Formula & Space group & Case & Theory & Remark & Result & experimental value \\
\hline
Ga2AlP2As & I-4m2, no. 119 & - & MACE-MPA-0 (machine-learned potential) & - & bulk elastic modulus 82 GPa & - \\
LaYTi2O6 (lanthanum yttrium titanium oxide) & P3m1, no. 156 & on the lattice of LaYSc2O6 & HSE06 & - & largest local magnetic moment (spin contribution) 1.002 μ_B & - \\
ordered Ge0.375Si0.625 & P3m1, no. 156 & - & GFN1-xTB (tight binding) & - & calculated lowest direct band-gap energy E_dir 0.833 eV & - \\
Zn3P2 (zinc phosphide) & Pn-3m, no. 224 & on the lattice of Zn3As2 & r2SCAN & doubtful & D(E) averaged from about 0.2 eV below to about 0.2 eV above E_F 0.089 states/eV per atom & - \\
ordered Hf1.5Zr0.5N & Amm2, no. 38 & - & PET-MAD-S 1.6 (machine-learned potential) & - & minimum optical phonon frequency ω_min at the Γ point (imaginary modes negative) 35.88 1/cm & - \\
ordered MgSe0.25Te0.75 & Pmm2, no. 25 & - & HSE06@PBE & - & calculated lowest direct band-gap energy E_dir 2.877 eV & - \\
α-MgCl2 & R-3m & +2% biaxial strain in the (0001) plane & HSE06@PBE & - & calculated band gap E_g 6.67 eV & unstrained MgCl2 (R-3m): band gap 9.2 eV \\
BaSrTi2O6 & P4/mmm & +1.5% biaxial strain in the (001) plane & PBEsol & - & lattice strain perpendicular to the (001) planes -0.916 % & - \\
LiSb2NbO6 & P4mm, no. 99 & - & r2SCAN+rVV10 & - & electron band mass 0.58 m_0 & - \\
ScGaO3 & R32 & - & PBE & - & directionally averaged hole effective mass (harmonic mean) 3.030 m_0 & - \\
intermetallic NdLaCo10 & Pmmm, no. 47 & -1.5% biaxial strain in the (100) plane & PBE & - & net spin moment 1.39 μB per atom & - \\
Li3SI & R3, no. 146 & - & PBE & - & directionally averaged hole effective mass (harmonic mean) 0.767 m_0; G_Hill 15.73 GPa; polycrystalline Young's modulus (Hill) 39.20 GPa; elastic tensor component C11 46.77 GPa; elastic tensor component C12 13.17 GPa & - \\
WVO4 (tungsten vanadium oxide) & Cmmm, no. 65 & +2.4% uniaxial strain along [100] & LDA & - & net spin moment 0.23 μB per atom & - \\
Mg2SnBr6 (magnesium tin bromide) & - & freestanding sheet, +1.5% biaxial strain in its plane & SevenNet-0 (machine-learned potential) & - & E(ε) − E(0) 2.042 meV atom⁻¹; mean normal membrane stress (tension positive) 0.442 N/m & - \\
alpha-TiNBr & Pmmn, no. 59 & +1.5% biaxial strain in the (001) plane, other dimensions held & LDA & - & directionally averaged hole effective mass (harmonic mean) 0.205 m_0; E(ε) − E(0) 6.300 meV atom⁻¹; average in-plane stress (tensile positive) 3.854 GPa & - \\
SnZrNb2S8 (tin zirconium niobium sulfide) & P3m1, no. 156 & - & GFN1-xTB (tight binding) & doubtful: it relaxed to a cell whose proportions differ from the given one's by over 8% & calculated band gap E_g 0.00 eV & - \\
TaNbS5 (tantalum niobium sulfide) & Pm, no. 6 & - & PBE & - & atomic volume 24.7 Å^3/atom & - \\
Ge2V2Te5 & P-3m1, no. 164 & P-3m1 order with 43% unlike pairs & r2SCAN+rVV10 & - & largest local magnetic moment (spin contribution) 2.337 μ_B & - \\
YScGaN3 (yttrium scandium gallium nitride) & P3m1, no. 156 & - & B3LYP & - & calculated band gap E_g 2.32 eV & - \\
SrAl2HfO6 (strontium aluminum hafnium oxide) & Imm2, no. 44 & - & PBEsol & doubtful & directionally averaged hole effective mass (harmonic mean) 1.237 m_0 & - \\
SnSi2Ge3 & P3m1, no. 156 & +2.4% uniaxial strain along [1-100], other dimensions held & PBE+SOC & - & D(E) averaged from about 0.2 eV below to about 0.2 eV above E_F 0.028 states/eV per atom & - \\
Ba3HfZrO7 (barium hafnium zirconium oxide) & I4mm, no. 107 & - & MACE-MPA-0 (machine-learned potential) & without LO-TO splitting & ω_max(Γ) 680 1/cm & - \\
Sc2GaN3 (scandium gallium nitride) & I4/mmm, no. 139 & - & SevenNet-l3i5 (machine-learned potential) & - & bulk elastic modulus 199 GPa & - \\
GaBNP & P3m1, no. 156 & - & PBE & without LO-TO splitting & ω_max(Γ) 859 1/cm & - \\
TaNbC2 & R-3m & -1.5% biaxial strain in the (0001) plane, other dimensions held & PBE & - & calculated band gap E_g 0.00 eV & - \\
TaRu3 & Pm-3m & - & MACE-MPA-0 (machine-learned potential) & without LO-TO splitting & ω_max(Γ) 154 1/cm & - \\
epsilon1-Cu3Ge & - & +3.6% shear strain between [001] and [100] & PBE & - & D(E) averaged from about 0.2 eV below to about 0.2 eV above E_F 0.281 states/eV per atom; E(ε) − E(0) 2.583 meV atom⁻¹; σ_shear 1.678 GPa & - \\
BaInAs (barium indium arsenide) & P3m1, no. 156 & - & PBEsol & - & directionally averaged hole effective mass (harmonic mean) 0.245 m_0 & - \\
LaLuAl2O6 & Imm2 & - & revTPSS & doubtful & directionally averaged hole effective mass (harmonic mean) 0.958 m_0 & - \\
HgSb4 (mercury antimonide) & P21/c, no. 14 & - & PBE & - & atomic volume 34.5 Å^3/atom & - \\
ScCu2GaO4 (scandium copper gallium oxide) & P2/m, no. 10 & - & PBE & - & minimum optical phonon frequency ω_min at the Γ point (imaginary modes negative) 55.11 1/cm; one-third of the trace of the high-frequency dielectric tensor 5.981 & - \\
intermetallic Rb2BiPb3 & R-3m, no. 166 & - & SevenNet-l3i5 (machine-learned potential) & - & E_form -0.23 eV/atom & - \\